DFT results

scalar-relativistic LDA predicts that a neutral Li atom interacting with a neutral S atom in vacuum (ΔE = E_pair − ΣE_atom, lowest electronic state identified) (remark: not checked against measurements) has an interaction energy (0.05 Å apart) of 9861.8 eV, an interaction energy (0.07 Å apart) of 6305.8 eV, an interaction energy (0.1 Å apart) of 3761.8 eV, an interaction energy (0.125 Å apart) of 2649.3 eV, an interaction energy (0.15 Å apart) of 1960.1 eV and an interaction energy (0.2 Å apart) of 1195.0 eV.
HSE06 on r²SCAN geometries gives a Ga atom (neighbours O at 1.84, 1.88 and 1.91 Å; nearest metal Zn at 2.68 Å; 1.57 Å from the defect) with the most spin in its sphere at an O vacancy (charge +1; the missing O was bonded to 1 In, 1 Ga and 1 Zn; nearest metals Ga at 1.6 Å, Zn at 2.4 Å, In at 3.3 Å, Zn at 3.3 Å and Zn at 3.4 Å) in reduced-density amorphous InGaZnO4 (ρ = 5.24 g cm⁻³) (remark: a learned potential made the glass; this form is never the stable one in HSE06) a net s spin on the atom (in its PAW sphere) of 0.136 electrons, a net p spin on the atom (in its PAW sphere) of 0.115 electrons and a net d spin on the atom (in its PAW sphere) of 0.010 electrons.
PBEsol gives wurtzite AlN with Zr on 18.8% of the cation sites and compensating vacancies on 6.25% of the cation sites (stress-free, one quasi-random Al36Zr9N48 cell, lowest unconstrained path found for polarization reversal in 48 formula units) (remark: not checked against measurements) a switching barrier of 56.8 meV per formula unit.
r²SCAN+rVV10 gives P21/c monoclinic ZrO2 with 6.25% Al and 3.12% Ce cation-site substitution and 1.56% compensating O-site vacancies (fully relaxed, single Zr29Al2CeO63 SQS) (remark: not checked against measurements) a mean optical permittivity of 4.86.
LAK on r²SCAN geometries gives an O atom (bonded to 3 Ga; 2.58 Å from the defect) at interstitial H (charge -1; as H on metal; nearest metals Ga at 1.6 Å, Ga at 2.1 Å, Ga at 2.8 Å, Ga at 2.8 Å and Ga at 3.5 Å) in non-crystalline Ga2O3 (remark: such values missed their lab check; a learned potential made the glass; usually not the lowest form at this charge) a quadrupole coupling C_Q of ¹⁷O of 4.70 MHz.
transition-state theory on optB88-vdW//r²SCAN+rVV10 predicts that the reaction F* + RuO4 → RuO4F* (bound by one of its O in the place of that F) on a-Si3N4 with 4.3 F/nm² and 4.3 NH/nm² (supercell area 1.16 nm², p_gas = 10 Pa) (remark: r2SCAN+rVV10 missed its lab check on sticking probabilities; a higher saddle may lie on the way; its edge-sharing tetrahedra may be unusually reactive; one patch of a glass that a learned potential made; the product can fall back, so it assumes a further step that takes 1 s; the slab has a lower form; with estimated vibrations) has a log10 of the net rate per site in s⁻¹, ignoring competing reactions (150 °C) of -23.1, a log10 of the net rate per site in s⁻¹, ignoring competing reactions (250 °C) of -21.2, a log10 of the net rate per site in s⁻¹, ignoring competing reactions (350 °C) of -19.9 and a log10 of the net rate per site in s⁻¹, ignoring competing reactions (450 °C) of -19.0.
r²SCAN+rVV10 predicts that a free-standing (010) film of 5 cation layers cut from θ (C2/m) Al2O3 (indexed on a 11.8 × 2.9 × 5.6 Å cell, bare) (remark: not checked against measurements; it may have no barrier to the lower form; only metastable) has an effective coordination number in cation layer 1 (counted from the face with the higher vacuum level) of 3.5, an effective coordination number in cation layer 2 (counted from the face with the higher vacuum level) of 4.2, an effective coordination number in cation layer 3 (counted from the face with the higher vacuum level) of 4.8, an effective coordination number in cation layer 4 (counted from the face with the higher vacuum level) of 4.6 and an effective coordination number in cation layer 5 (counted from the face with the higher vacuum level) of 3.4.
PBEsol predicts that wurtzite Al0.67Sc0.33N with Zn on 6.25% of the cation sites and compensating vacancies on 2.08% of the N sites (no applied stress, one quasirandom Al29Sc16Zn3N47 supercell, single-domain homogeneous reversal by way of the h-BN-type structure) (remark: not checked against measurements) has a switching barrier of 63.1 meV per formula unit and an energy of the reversed state relative to the start, with the dopants left in place of 21.8 meV per formula unit.
B3LYP-D4/C-PCM predicts that the fifth transition state in the aqueous cleavage of the Si-N bond of Si(NH2)2F-NHSiH3 (a cluster model of silicon nitride) by two HF (3 further explicit waters, etchant at 1 mol/L, its parts already together, associative path; at this point: Si-N breaks) has a Si-N distance (bond to the leaving group) of 2.943 Å and a magnitude of the imaginary frequency of 92 cm-1.
PBEsol + Landauer transport predicts that Ni substituting for Si at the asymmetric 104° grain boundary (2 -3 5)/(-1 0 -1) in MnP-type NiSi (lowest-energy candidate structure, antisites per unit area: 1.58 nm⁻²) (remark: the same calculation in r2SCAN missed its lab check on pure metals' clean boundaries; includes any change in the boundary's own structure; may depend on the cell's size; may not be converged) has a specific resistance added to the clean boundary's of 0.016 fΩ m².
r²SCAN+rVV10 predicts that initially bare MgO(100), after adsorbing 17.0 HF per nm² (1.41 nm² cell) (remark: a rebuilt layer, which a real surface needn't reach) has a mean Bader charge before the modification (surface O bonded to 1 H of the added atoms) of -1.74 e, a mean Bader charge after the modification (surface O bonded to 1 H of the added atoms) of -1.50 e, a mean length of the intact back bonds to Mg before the modification (surface O bonded to 1 H of the added atoms) of 2.101 Å and a mean length of the intact back bonds to Mg after the modification (surface O bonded to 1 H of the added atoms) of 2.088 Å.
r2SCAN gives a Cl interstitial in CuAl in #12 (β = 125°) (remark: not checked against measurements; a host atom left its site as it relaxed) a formation energy relative to that of Cl's most stable site (extreme Cu-rich limit, where a native defect costs no energy) of 0.85 eV, a formation energy relative to that of Cl's most stable site (extreme Al-rich limit, where a native defect costs no energy) of 1.01 eV and a formation energy relative to that of Cl's most stable site (chemical potentials midway between their two extremes) of 0.78 eV.
r2SCAN gives N on As's site next to a vacancy of Ga in zinc-blende GaAs in F-43m (charge -3) (remark: such values missed their lab check, which had only other elements; one k-point can split like atoms by about 0.3 eV) an initial-state Ga 2p binding-energy shift from the perfect crystal (mean over 3 atoms 2.6 Å from the defect's centre) of -0.72 eV and an initial-state Ga 2p binding-energy shift from the perfect crystal (mean over 6 atoms 4.2 Å from the defect's centre) of -0.82 eV.
RPBE predicts that the fcc Ir(111) / 1 atomic plane of hcp Ti(0001) / fcc Ir(111) junction (listed from the bottom up, matched at 16:13:16 surface cells, strained by up to 1.8%, each crystal's close-packed rows turned from the last one's by 14° then 14°, the two leads twinned) (remark: the same calculation in r2SCAN missed its lab check; an idealized interface; a layer is distorted or partly rebuilt) has a work of adhesion (between the Ti and the upper Ir) of 5.16 J/m².
RPBE ΔSCF on r²SCAN+rVV10 geometries gives an I atom (bonded to 3 Ru of the surface) of reacted TiI4 (split into I3Ti (on Ru) and I (on Ru)) on clean (0001) surface of ruthenium (areal coverage of 0.99 per square nanometer) (remark: not checked against measurements; other products may be lower) a core-level I 3d5/2 binding-energy shift (relative to I bonded to Ti in gaseous titanium tetraiodide, after adding the adsorbate-free surface's work function) of -1.14 eV.
r²SCAN+rVV10 gives one NH3 molecule in SiO2 (amorphous, densified) (at rest in the lowest-energy site of one cell, centered 1.84 Å from the nearest atom of the pristine glass, shortest contact H–O 1.84 Å) (remark: the glass is a bond-switching model) a Bader charge of the molecule of 0.03 e, a longest bond length in the molecule of 1.030 Å, a largest displacement of an atom of the glass of 0.68 Å and a strain energy of the glass of 1.87 eV.
ωB97M-V//r²SCAN+rVV10 predicts that HfCp(NMe2)3 adsorbed on bare AlN(10-10) (undissociated, 0.59 molecules/nm²) (remark: not checked against measurements; partly dissociated, with a bond stretched by over 18%; at best metastable, as a reacted form is lower in r2SCAN+rVV10) has an adsorption energy (negative if bound) of -4.39 eV.
r2SCAN gives manganese substituted for cobalt at the Σ11 (113)[1-10] symmetrical tilt grain boundary in fluorite-structured CoSi2 (on the Co site under the strongest compression, 1 solute/0.94 nm²) (remark: not checked against measurements) a segregation energy from a substitutional site in bulk CoSi2 (negative if bound) of -0.25 eV.
PBEsol predicts that intergranular diffusion of Zn along the Σ5 (310)[001] symmetrical tilt boundary in fcc Cu (remark: the same calculation in r2SCAN missed its lab check; may depend on the cell's width) has a migration barrier of the Zn interstitial or interstitialcy (along [1-30]) of 0.83 eV.
r2SCAN predicts that a-InGaZnO (In:Ga:Zn = 10:1:1) with one O atom replaced by N (parent site O, CN = 4: Ga (1.86 Å), In (2.18, 2.24, 2.28 Å)) (remark: a learned potential made the glass; not checked against measurements, and a related check on crystals missed; the RPA puts such levels lower in energy; one site in one model) has a transition level below conduction band (+1/-1) of 0.74 eV.
PBEsol on r²SCAN geometries gives Ir on Ti's site in amorphous TiSi (mean over sites) (remark: not checked against measurements; a learned potential made the glass; some hops differ from the host atom's; sites were chosen for an easy hop of the host's atom) a binding energy to a neighbouring Ti vacancy (positive if they attract) of -0.14 eV and an activation energy of the vacancy hop relative to Ti's own (barrier difference less binding) of 0.04 eV.
HISS predicts that interstitial O in amorphous Ga-Zn oxide (Ga:Zn = 1:5) (at a site where it rests at charge 0 as a peroxide ion, with O bonded to Zn at 2.03 Å, Zn at 2.04 Å, and O bonded to Zn at 1.90 Å, Zn at 2.16 Å) (remark: a learned potential made the glass; not checked against measurements, and a related check on crystals missed; a single hole may be bound too weakly; one site in one model) has an effective correlation energy U of -0.11 eV.
transition-state theory on r²SCAN+rVV10 with PBEsol's prefactor predicts that a single Rh adatom on Rh(111) with Sb in a quarter of its top layer (remark: not checked against measurements; the slab's magnetism may be an artefact; the added element's arrangement is assumed) has a rate per path of hopping in the easiest direction (25 °C) of 5.4e+09 s⁻¹, a rate per path of hopping in the easiest direction (100 °C) of 1.7e+10 s⁻¹ and a rate per path of hopping in the easiest direction (250 °C) of 6.5e+10 s⁻¹.
one-shot HSE06 on r²SCAN+rVV10 orbitals and geometries gives a freestanding Hf0.5Zr0.5O2 membrane with (101) faces and 8 cation layers, derived from the polar oIII polymorph (Pca2_1) (Ps along c, interleaved Hf and Zr atomic layers, double-sided H2O adsorption, 4 per side per 37 Å² cell) (remark: not checked against measurements) an energy of the crystal that it was cut from relative to the bulk monoclinic (P21/c) phase of 66.1 meV per cation.
ωB97X-D3(BJ) gives the reactant complex of the gas-phase ligand exchange MoO2Br2 + SiH3N(CH3)2 → MoO2(N(CH3)2)Br + SiH3Br (singlet spin state) a Mo-Br distance (bond that the reaction breaks) of 2.49 Å, a Mo-Br Mayer bond order (bond that the reaction breaks) of 0.89, a Si-N distance (bond that the reaction breaks) of 1.81 Å, a Si-N Mayer bond order (bond that the reaction breaks) of 0.80, a Mo-N distance (bond that the reaction forms) of 2.31 Å and a Mo-N Mayer bond order (bond that the reaction forms) of 0.43.
rev-vdW-DF2 predicts that SiHOC(CH3)(CHC(CH3)(O))(ads) → SiOC(CH3)(CHC(CH3)(O))(ads) + H(ads) on Ir(211) (remark: not checked against measurements) has a reaction energy (each species adsorbed separately) of -1.15 eV.
HSE06 on r²SCAN geometries predicts that In2O3 (Ia-3) with Ti on 3.12% of the In sites (9.5×10²⁰ cm⁻³) (periodic array of neutral dopants, site beside 6 O, at the undoped r2SCAN lattice, site symmetry 2, no spin-orbit coupling) (remark: not checked against measurements; another form is close in energy, and other methods may prefer it) has a shift of the valence band edge on doping (aligned at the host's cores) of -0.032 eV, a spectral weight kept by the valence band edge of 93 %, a share of the valence band edge on Ti of 0.0 %, a shift of the conduction band edge on doping (aligned at the host's cores) of -0.047 eV, a spectral weight kept by the conduction band edge of 98 % and a share of the conduction band edge on Ti of 0.5 %.
B3LYP-D4/C-PCM with 12 explicit outer waters predicts that [WO(O2)(OH)2(H2O)2](aq) (pentagonal bipyramidal, singlet, ligand bound by 2 O; ligand, in any protonation state: peroxide) has a mean bond length from W to the ligand's O of 1.969 Å, a mean bond length from W to oxo of 1.739 Å, a mean bond length from W to hydroxide of 1.964 Å, a mean bond length from W to water of 2.192 Å, a number of hydrogen bonds donated to the outer waters of 5 and a number of hydrogen bonds accepted from the outer waters of 5.
HSE06 on r²SCAN+rVV10 geometries gives layered hexagonal (held flat) AlN with Zn on 12.5% of the cation sites and Mo on 4.17% of the cation sites (stress-free, one quasi-random Al40Zn6Mo2N48 cell) (remark: not checked against measurements; a structure has almost no gap, so the k-mesh may be too coarse) an energy relative to the wurtzite phase of 188.3 meV per formula unit.
HSE06 predicts that O-site N paired with a H interstitial in baddeleyite (zirconium oxide) (charge +1, spin 1/2, on the O site with 3 Zr at a mean 2.09 Å, about C1 symmetry, nucleus: O with 4 Zr at 2.17 to 2.32 Å and 1 H at 2.31 Å, 2.79 Å from the atom with the most spin) (remark: this charge is never the stable one) has a principal ¹⁷O hyperfine value (smallest in size) of -0.55 MHz, a principal ¹⁷O hyperfine value (middle in size) of -0.73 MHz, a principal ¹⁷O hyperfine value (largest in size) of -6.04 MHz and a core-polarization part of the isotropic ¹⁷O hyperfine coupling of 1.15 MHz.
r²SCAN+rVV10 gives a dangling bond on twofold Al-coordinated O with H added near the interface between amorphous Al2O3 and a MoS2 monolayer (in the amorphous Al2O3, 0.9 Å away from interface 2) (remark: one site in one model; this method missed its lab check) a O-H bond length (charge state 0) of 0.976 Å, a harmonic O-H stretch wavenumber (charge state 0) of 3443 cm-1, an anharmonic O-H stretch wavenumber (charge state 0) of 3162 cm-1, a harmonic O-D stretch wavenumber (charge state 0) of 2507 cm-1 and an anharmonic O-D stretch wavenumber (charge state 0) of 2358 cm-1.
r2SCAN gives a Zn atom (neighbours O at 1.92, 1.94, 1.97 and 2.02 Å; nearest metal Zn at 2.93 Å; 4.67 Å from the defect) at an O vacancy (charge +1; the missing O was bonded to 3 Ga; nearest metals Ga at 1.7 Å, Ga at 2.7 Å, Ga at 3.2 Å, Zn at 3.3 Å and Zn at 3.4 Å) in amorphous In-Ga-Zn oxide (In:Ga:Zn = 1:2:1) (remark: not checked against measurements; a learned potential made the glass; the isotropic part lacks core polarization; this form is never the stable one in HSE06) an isotropic ⁶⁷Zn hyperfine coupling of 16.8 MHz, a principal ⁶⁷Zn hyperfine value (smallest in size) of 16.1 MHz, a principal ⁶⁷Zn hyperfine value (middle in size) of 16.3 MHz and a principal ⁶⁷Zn hyperfine value (largest in size) of 18.1 MHz.